Task: estimate the r²SCAN+rVV10 result for Ba6InI5 (C2/m).
Answer: nearest neighbours (Ba–In) 3.36 Å and nearest neighbours (Ba–I) 3.52 Å

Task: estimate the r²SCAN+U result for GeW<sub>6</sub>O<sub>18</sub> (Amm2).
Answer: volume 15 Å³ per atom

Q: What does DFT-r2SCAN give for Hf3Mn2Co7 (R-3m)?
A: The electrons per atom (filled shells, Hf 5d) is 3.2, the band centre from the Fermi level (filled shells, Hf 5d) is -2.73 eV, the electrons per atom (filled shells, Mn 3d) is 5.8, the band centre from the Fermi level (filled shells, Mn 3d) is -2.41 eV, the electrons per atom (filled shells, Co 3d) is 7.8 and the band centre from the Fermi level (filled shells, Co 3d) is -2.61 eV.

Q: What does r²SCAN+U give for BaCuFeAmO5 (P4mm)?
A: The magnetic moment is 0.0 μB per atom.

Task: estimate the DFT-r2SCAN result for Bi<sub>6</sub>TeO<sub>12</sub> (R-3).
Answer: volume 16 Å³ per atom

Q: What does DFT-HSE06 give for sodium hexafluorogallate (R-3)?
A: The calculated least direct gap is 8.60 eV and the calculated band gap with spin-orbit coupling is 8.54 eV.

Task: estimate the DFT-r2SCAN result for zirconium phosphate sulfate (Cc).
Answer: bulk over shear modulus 2.34, longitudinal sound speed 6.32 km/s, transverse sound speed 3.30 km/s, mean sound speed 3.69 km/s, Debye temperature 441 K and minimum lattice thermal conductivity 1.2 W/(m K)

Task: estimate the r²SCAN+rVV10 result for K2TcOCl5 (Pnma).
Answer: electrons per atom (filled shells, K 3p) 6.0, band centre from the valence band top (filled shells, K 3p) -12.52 eV, electrons per atom (filled shells, Tc 4d) 5.0, band centre from the valence band top (filled shells, Tc 4d) -3.95 eV, electrons per atom (filled shells, O 2p) 4.3 and band centre from the valence band top (filled shells, O 2p) -5.49 eV

Task: estimate the DFT-HSE06 result for FeSeS (Pmn2<sub>1</sub>).
Answer: calculated least direct gap 2.48 eV and calculated band gap with spin-orbit coupling 1.75 eV

Q: What does r²SCAN+rVV10 give for AgSn<sub>2</sub>SbTe<sub>4</sub> (P2/m)?
A: The band centre from the Fermi level (filled shells, Sb 5s) is -9.30 eV, the electrons per atom (filled shells, Sb 5p) is 2.8, the electrons per atom (filled shells, Te 5s) is 1.8, the band centre from the Fermi level (filled shells, Te 5s) is -11.55 eV, the electrons per atom (filled shells, Te 5p) is 4.3 and the band centre from the Fermi level (filled shells, Te 5p) is -3.12 eV.

Task: estimate the DFT-HSE06 result for LiAm(CN<sub>2</sub>)<sub>2</sub> (P2<sub>1</sub>/m).
Answer: calculated band gap 2.2 eV

Task: estimate the DFT-r2SCAN result for Sr<sub>4</sub>Rh<sub>2</sub>Zn<sub>3</sub> (C2/m).
Answer: elastic constant (C11) 54.2 GPa, elastic constant (C12) 29.3 GPa, elastic constant (C13) 21.0 GPa, elastic constant (C22) 72.8 GPa, elastic constant (C23) 18.5 GPa and elastic constant (C33) 47.3 GPa

Task: estimate the r²SCAN+rVV10 result for RbYbCl<sub>3</sub> (P6<sub>3</sub>/mmc).
Answer: distance to the next valence band 0.00 eV

Q: What does DFT-HSE06 give for Na<sub>4</sub>Ra<sub>3</sub>P<sub>4</sub> (Immm)?
A: The calculated band gap is 1.0 eV.

Task: estimate the DFT-r2SCAN result for Y6Pd2Ag (Immm).
Answer: reflectance (450 nm) 54 %, reflectance (550 nm) 57 %, reflectance (633 nm) 56 % and reflectance (650 nm) 57 %

Task: estimate the DFT-r2SCAN result for tin-119 Mössbauer spectra of SrRh<sub>2</sub>Sn<sub>2</sub> (I4/mmm).
Answer: isomer shift against CaSnO3 or SnO2 (Sn) 1.80 mm/s, quadrupole splitting (Sn) -0.69 mm/s, field gradient Vzz (Sn) 8.32 ×10²¹ V/m² and field gradient's asymmetry (Sn) 0.00